Simulation summary

monoclinic HfO2, Li_i by HSE06 (remark: this charge state isn't settled) => nearest-neighbour Li–O distance, charge state -1 1.87 Å
ZrO2 (Pca21), Li on Zr's site by DD-RSH-CAM => nearest-neighbour Li–O distance, charge state +1 1.95 Å, off-center displacement of Li (charge state +1) 0.52 Å, nearest-neighbour Li–O distance, charge state 0 1.87 Å, off-center displacement of Li (charge state 0) 0.55 Å, nearest-neighbour Li–O distance, charge state -1 1.95 Å, off-center displacement of Li (charge state -1) 0.34 Å